Computed values

LAK on r²SCAN geometries run on amorphous InGaZnO_x (In/Ga/Zn molar ratio 4/1/1), In atom (bonded to 5 O and 1 H; to 6 O without the defect; 2.09 Å from the defect) at an O vacancy holding one H (charge +1; as H on metal; the missing O was bonded to 2 In, 1 Ga and 1 Zn; nearest metals Ga at 1.9 Å, In at 2.3 Å, Zn at 2.5 Å, In at 2.7 Å and In at 3.9 Å) (remark: such values missed their lab check, which had only other elements; a learned potential made the glass; the sign means little, as η is near 1) finished: quadrupole coupling C_Q of ¹¹⁵In = -166 MHz
HSE06 on r²SCAN geometries run on amorphous InGaZnO_x (In/Ga/Zn molar ratio 10/1/1), In atom (bonded to 5 O; 3.75 Å from the defect) at interstitial H (charge -1; as a hydroxyl; nearest metals In at 2.7 Å, In at 2.8 Å, Zn at 2.9 Å, In at 3.2 Å and In at 3.3 Å) (remark: such values missed their lab check, which had only other elements; a learned potential made the glass; it may ionize in a larger cell; metals trap two of the electrons, and in HSE06 such forms are almost never as stable as charge +1) finished: quadrupole coupling C_Q of ¹¹⁵In = -209 MHz